{"formula": "Zr₃VSe₈", "sg": "#166", "case": "free-standing 2D crystal, 1L", "xc": "vdW-DF", "theoretical energy band gap [eV]": 0.0}
{"formula": "TaNb₁₁(001) slab", "sg": "#71", "case": "film thickness 14.8 Å", "xc": "r2SCAN meta-GGA", "DOS within ~0.2 eV of EF [states/eV per atom]": 1.002}